{"compound": "Sc2Te3", "space_group": "C2/c", "method": "r2SCAN+rVV10", "elastic modulus c11 [GPa]": 71.5, "elastic modulus c12 [GPa]": 21.2, "elastic modulus c13 [GPa]": 25.7, "elastic modulus c22 [GPa]": 88.1, "elastic modulus c23 [GPa]": 31.5, "elastic modulus c33 [GPa]": 84.8}
{"compound": "cubic YPdPtSn intermetallic", "space_group": "F-43m", "method": "r2SCAN", "color coordinate L*": 81, "CIELAB a*": 0.00, "colour coordinate b*": 39, "CIE 1976 a,b chroma": 39}